NiSO4 (011) (No. 63) by r²SCAN+U → specific surface energy 0.7 J/m^2
Ca3Lu2Ge5 (010) (No. 63) by r²SCAN → specific surface energy 0.5 J/m^2
Na3NbSe4 (Fdd2), (110) surface by r²SCAN+rVV10 (remark: perhaps lowered by a distortion) → specific surface energy 0.3 J/m^2
BaAcSiO3N (010) (No. 14) by r²SCAN → specific surface energy 1.1 J/m^2
Ni2PtIrO8 (100) (No. 35) by r²SCAN → specific surface energy 1.4 J/m^2
Zr3Pb2C2 (R-3m), (0001) surface by r²SCAN → specific surface energy 0.2 J/m^2
Ga2TeSe (11-20) (No. 160) by r²SCAN → specific surface energy 0.5 J/m^2
Th2N3H2 (0001) (No. 166) by r²SCAN+D4 → specific surface energy 0.2 J/m^2
WMoCo2B2 (Pmn21), (103) surface, no spin by r²SCAN → specific surface energy 3.6 J/m^2
Ca4SiTe2 (131) (No. 9) by r²SCAN (remark: may be polar) → specific surface energy 0.6 J/m^2
Sc6UN8 (100) (No. 225) by r²SCAN → specific surface energy 1.0 J/m^2
SrCoGa6 (P4/mmm), (103) surface, no spin by r²SCAN → specific surface energy 1.1 J/m^2
GaAl3Te6 (10-2) (No. 1) by r²SCAN+rVV10 → specific surface energy 0.5 J/m^2
Sc3HfHgB7 (0001) (No. 164) by r²SCAN → specific surface energy 0.7 J/m^2
BaLa2MnO5 (112) (No. 140) by r²SCAN+U → specific surface energy 0.9 J/m^2
ZrWMo (013) (No. 74) by GGA-PBEsol → specific surface energy 3.0 J/m^2